ScMg3 in P63/mmc | r2SCAN | absorption of a small sphere in water (400 to 700 nm) 20 μm²/μm³ | absorption of a small sphere in water (700 to 1350 nm) 5.2 μm²/μm³
C1 Dy3 In1 in Pm-3m | r2SCAN | absorption of a small sphere in water (400 to 700 nm) 11 μm²/μm³ | absorption of a small sphere in water (700 to 1350 nm) 4.6 μm²/μm³